compound & symmetry & case & method & volume [Å³/atom] \\
\hline
CsNaOsO4 & I-4 & -1% uniaxial strain along [001] & hybrid DFT (HSE06) & 24.0 \\
W$_3$Co$_2$Al$_3$ & P-62m & -1.2% biaxial strain in the (11-20) plane & DFT (r2SCAN) & 14.2 \\
Mo$_3$P$_2$ & P4/mbm & - & SOGGA11 & 14.3 \\
In3AlP2As2 & P3m1 & - & MS0 & 25.8 \\